Be + Ga system (two neutral atoms in free space), lowest electronic state found, relative to the separated-atom limit by scalar-relativistic CCSD(T) (remark: not checked against measurements) => interaction energy (1.4 Å apart) 6.113 eV, interaction energy (1.5 Å apart) 4.132 eV, interaction energy (1.6 Å apart) 2.768 eV, interaction energy (1.8 Å apart) 1.039 eV, interaction energy (2 Å apart) 0.059 eV, interaction energy (2.2 Å apart) -0.336 eV
Be + I system (two neutral atoms in free space), lowest electronic state found, relative to the separated-atom limit by scalar-relativistic PBE0 (remark: not checked against measurements) => interaction energy (1.6 Å apart) 1.643 eV, interaction energy (1.8 Å apart) -1.491 eV, interaction energy (2 Å apart) -2.681 eV
Ne + Sr system (two neutral atoms in free space), lowest electronic state found, relative to the separated-atom limit by scalar-relativistic LDA (remark: not checked against measurements) => interaction energy (0.2 Å apart) 7304.6 eV, interaction energy (0.25 Å apart) 4598.7 eV, interaction energy (0.3 Å apart) 3014.0 eV, interaction energy (0.35 Å apart) 2052.0 eV, interaction energy (0.4 Å apart) 1450.2 eV, interaction energy (0.45 Å apart) 1060.6 eV
Ba + Pt system (two neutral atoms in free space), lowest electronic state found, relative to the separated-atom limit by scalar-relativistic PBE0 (remark: not checked against measurements) => interaction energy (0.4 Å apart) 9081.5 eV, interaction energy (0.45 Å apart) 6345.3 eV, interaction energy (0.5 Å apart) 4588.0 eV, interaction energy (0.6 Å apart) 2546.5 eV, interaction energy (0.7 Å apart) 1466.1 eV, interaction energy (0.8 Å apart) 881.1 eV
Ti + Fe system (two neutral atoms in free space), lowest electronic state found, relative to the separated-atom limit by scalar-relativistic PBE0 (remark: not checked against measurements) => interaction energy (0.2 Å apart) 10642.8 eV, interaction energy (0.25 Å apart) 6526.7 eV, interaction energy (0.3 Å apart) 4174.9 eV, interaction energy (0.35 Å apart) 2799.1 eV, interaction energy (0.4 Å apart) 1965.4 eV, interaction energy (0.45 Å apart) 1433.3 eV
Mg + Ge system (two neutral atoms in free space), lowest electronic state found, relative to the separated-atom limit by scalar-relativistic ωB97M-V (remark: not checked against measurements) => interaction energy (1.8 Å apart) 3.111 eV, interaction energy (2 Å apart) 0.877 eV, interaction energy (2.2 Å apart) -0.200 eV, interaction energy (2.4 Å apart) -0.640 eV
N + Pd system (two neutral atoms in free space), lowest electronic state found, relative to the separated-atom limit by scalar-relativistic r2SCAN (remark: not checked against measurements) => interaction energy (1 Å apart) 35.77 eV, interaction energy (1.1 Å apart) 19.81 eV, interaction energy (1.2 Å apart) 10.11 eV, interaction energy (1.3 Å apart) 4.234 eV, interaction energy (1.4 Å apart) 0.776 eV, interaction energy (1.5 Å apart) -1.150 eV
Zn + Sn system (two neutral atoms in free space), lowest electronic state found, relative to the separated-atom limit by scalar-relativistic r2SCAN (remark: not checked against measurements) => interaction energy (1.3 Å apart) 42.15 eV, interaction energy (1.4 Å apart) 27.07 eV, interaction energy (1.5 Å apart) 17.40 eV, interaction energy (1.6 Å apart) 11.09 eV, interaction energy (1.8 Å apart) 4.134 eV, interaction energy (2 Å apart) 1.042 eV
an isolated pair of neutral Mn and Hf atoms, lowest electronic state found, relative to the separate atoms by scalar-relativistic r2SCAN (remark: not checked against measurements) => interaction energy (0.7 Å apart) 649.6 eV, interaction energy (0.8 Å apart) 359.7 eV, interaction energy (0.9 Å apart) 203.6 eV
Ne + Pb system (two neutral atoms in free space), lowest electronic state found, relative to the separated-atom limit by scalar-relativistic ωB97M-V (remark: not checked against measurements; lacks spin-orbit coupling, which matters here) => interaction energy (2.6 Å apart) 0.091 eV, interaction energy (2.8 Å apart) 0.018 eV
Al + Cu system (two neutral atoms in free space), lowest electronic state found, relative to the separated-atom limit by scalar-relativistic ωB97M-V (remark: not checked against measurements) => interaction energy (1.8 Å apart) -0.399 eV, interaction energy (2 Å apart) -1.711 eV
Ga + Bi system (two neutral atoms in free space), lowest electronic state found, relative to the separated-atom limit by scalar-relativistic LDA (remark: not checked against measurements) => interaction energy (0.8 Å apart) 564.3 eV, interaction energy (0.9 Å apart) 344.3 eV, interaction energy (1 Å apart) 211.2 eV
S + Hf system (two neutral atoms in free space), lowest electronic state found, relative to the separated-atom limit by scalar-relativistic PBE0 (remark: not checked against measurements; lacks spin-orbit coupling, which matters here) => interaction energy (0.9 Å apart) 196.4 eV, interaction energy (1 Å apart) 123.3 eV, interaction energy (1.1 Å apart) 77.92 eV, interaction energy (1.2 Å apart) 50.16 eV, interaction energy (1.3 Å apart) 31.92 eV, interaction energy (1.4 Å apart) 18.75 eV
Ar + Br system (two neutral atoms in free space), lowest electronic state found, relative to the separated-atom limit by scalar-relativistic CCSD(T) (remark: not checked against measurements) => interaction energy (2.6 Å apart) 0.370 eV, interaction energy (2.8 Å apart) 0.151 eV, interaction energy (3 Å apart) 0.047 eV
Sb + I system (two neutral atoms in free space), lowest electronic state found, relative to the separated-atom limit by scalar-relativistic Hartree-Fock (remark: not checked against measurements) => interaction energy (2.4 Å apart) -0.307 eV
an isolated pair of neutral Ca and Rh atoms, lowest electronic state found, relative to the separate atoms by scalar-relativistic r2SCAN (remark: not checked against measurements) => interaction energy (2 Å apart) -2.278 eV
an isolated pair of neutral K and Ta atoms, lowest electronic state found, relative to the separate atoms by scalar-relativistic MP2 (remark: not checked against measurements; lacks spin-orbit coupling, which matters here) => interaction energy (1 Å apart) 141.6 eV, interaction energy (1.1 Å apart) 92.57 eV, interaction energy (1.2 Å apart) 61.80 eV, interaction energy (1.3 Å apart) 41.40 eV, interaction energy (1.4 Å apart) 27.87 eV, interaction energy (1.5 Å apart) 18.79 eV
Ba + Ir system (two neutral atoms in free space), lowest electronic state found, relative to the separated-atom limit by scalar-relativistic ωB97M-V (remark: not checked against measurements) => interaction energy (0.4 Å apart) 8978.4 eV, interaction energy (0.45 Å apart) 6259.8 eV, interaction energy (0.5 Å apart) 4518.4 eV, interaction energy (0.6 Å apart) 2504.3 eV, interaction energy (0.7 Å apart) 1440.2 eV, interaction energy (0.8 Å apart) 861.8 eV
Al + S system (two neutral atoms in free space), lowest electronic state found, relative to the separated-atom limit by scalar-relativistic Hartree-Fock (remark: not checked against measurements) => interaction energy (1.5 Å apart) 4.598 eV, interaction energy (1.6 Å apart) 1.374 eV, interaction energy (1.8 Å apart) -1.775 eV
Ni + Au system (two neutral atoms in free space), lowest electronic state found, relative to the separated-atom limit by scalar-relativistic ωB97M-V (remark: not checked against measurements) => interaction energy (0.8 Å apart) 446.6 eV, interaction energy (0.9 Å apart) 268.4 eV, interaction energy (1 Å apart) 166.1 eV, interaction energy (1.1 Å apart) 104.5 eV, interaction energy (1.2 Å apart) 66.28 eV, interaction energy (1.3 Å apart) 42.07 eV
Li + Na system (two neutral atoms in free space), lowest electronic state found, relative to the separated-atom limit by scalar-relativistic LDA (remark: not checked against measurements) => interaction energy (0.25 Å apart) 532.0 eV, interaction energy (0.3 Å apart) 366.2 eV, interaction energy (0.35 Å apart) 267.9 eV, interaction energy (0.4 Å apart) 205.8 eV, interaction energy (0.45 Å apart) 161.8 eV, interaction energy (0.5 Å apart) 127.0 eV
B + Ta system (two neutral atoms in free space), lowest electronic state found, relative to the separated-atom limit by scalar-relativistic ωB97M-V (remark: not checked against measurements; lacks spin-orbit coupling, which matters here) => interaction energy (1.3 Å apart) 7.120 eV, interaction energy (1.4 Å apart) 3.031 eV, interaction energy (1.5 Å apart) 0.937 eV, interaction energy (1.6 Å apart) -0.675 eV, interaction energy (1.8 Å apart) -2.078 eV
Sr + Cd system (two neutral atoms in free space), lowest electronic state found, relative to the separated-atom limit by scalar-relativistic PBE0 (remark: not checked against measurements) => interaction energy (0.7 Å apart) 918.0 eV, interaction energy (0.8 Å apart) 555.6 eV, interaction energy (0.9 Å apart) 338.6 eV, interaction energy (1 Å apart) 212.8 eV, interaction energy (1.1 Å apart) 138.3 eV, interaction energy (1.2 Å apart) 92.37 eV
an isolated pair of neutral Ga and Sb atoms, lowest electronic state found, relative to the separate atoms by scalar-relativistic ωB97M-V (remark: not checked against measurements) => interaction energy (0.3 Å apart) 9606.6 eV, interaction energy (0.35 Å apart) 6461.0 eV, interaction energy (0.4 Å apart) 4555.8 eV, interaction energy (0.45 Å apart) 3232.1 eV, interaction energy (0.5 Å apart) 2303.5 eV, interaction energy (0.6 Å apart) 1264.2 eV
an isolated pair of neutral Fe and Zr atoms, lowest electronic state found, relative to the separate atoms by scalar-relativistic ωB97M-V (remark: not checked against measurements) => interaction energy (0.25 Å apart) 10590.5 eV, interaction energy (0.3 Å apart) 6957.8 eV, interaction energy (0.35 Å apart) 4622.8 eV, interaction energy (0.4 Å apart) 3213.4 eV, interaction energy (0.45 Å apart) 2305.2 eV, interaction energy (0.5 Å apart) 1682.0 eV
an isolated pair of neutral Ga and Cd atoms, lowest electronic state found, relative to the separate atoms by scalar-relativistic PBE0 (remark: not checked against measurements) => interaction energy (1.3 Å apart) 43.67 eV, interaction energy (1.4 Å apart) 28.52 eV, interaction energy (1.5 Å apart) 18.76 eV, interaction energy (1.6 Å apart) 12.35 eV, interaction energy (1.8 Å apart) 5.313 eV, interaction energy (2 Å apart) 2.126 eV
an isolated pair of neutral He and Cd atoms, lowest electronic state found, relative to the separate atoms by scalar-relativistic LDA (remark: not checked against measurements) => interaction energy (0.7 Å apart) 77.56 eV, interaction energy (0.8 Å apart) 49.46 eV, interaction energy (0.9 Å apart) 32.04 eV, interaction energy (1 Å apart) 20.94 eV, interaction energy (1.1 Å apart) 13.84 eV, interaction energy (1.2 Å apart) 9.275 eV
As + La system (two neutral atoms in free space), lowest electronic state found, relative to the separated-atom limit by scalar-relativistic PBE0 (remark: not checked against measurements) => interaction energy (0.7 Å apart) 880.8 eV, interaction energy (0.8 Å apart) 529.2 eV, interaction energy (0.9 Å apart) 329.1 eV, interaction energy (1 Å apart) 214.1 eV, interaction energy (1.1 Å apart) 143.4 eV, interaction energy (1.2 Å apart) 96.95 eV
He + Mo system (two neutral atoms in free space), lowest electronic state found, relative to the separated-atom limit by scalar-relativistic MP2 (remark: not checked against measurements) => interaction energy (0.3 Å apart) 763.2 eV, interaction energy (0.35 Å apart) 544.8 eV, interaction energy (0.4 Å apart) 393.9 eV, interaction energy (0.45 Å apart) 287.7 eV, interaction energy (0.5 Å apart) 212.8 eV, interaction energy (0.6 Å apart) 121.5 eV
Mg + Fe system (two neutral atoms in free space), lowest electronic state found, relative to the separated-atom limit by scalar-relativistic MP2 (remark: not checked against measurements; less sure, as one determinant describes the pair poorly) => interaction energy (1.2 Å apart) 23.10 eV
Al + Ti system (two neutral atoms in free space), lowest electronic state found, relative to the separated-atom limit by scalar-relativistic LDA (remark: not checked against measurements) => interaction energy (0.15 Å apart) 10015.5 eV, interaction energy (0.2 Å apart) 5724.2 eV, interaction energy (0.25 Å apart) 3605.0 eV, interaction energy (0.3 Å apart) 2460.4 eV, interaction energy (0.35 Å apart) 1720.7 eV, interaction energy (0.4 Å apart) 1202.5 eV
an isolated pair of neutral N and Kr atoms, lowest electronic state found, relative to the separate atoms by scalar-relativistic LDA (remark: not checked against measurements) => interaction energy (2.6 Å apart) 0.023 eV, interaction energy (2.8 Å apart) -0.042 eV, interaction energy (3 Å apart) -0.059 eV, interaction energy (3.25 Å apart) -0.054 eV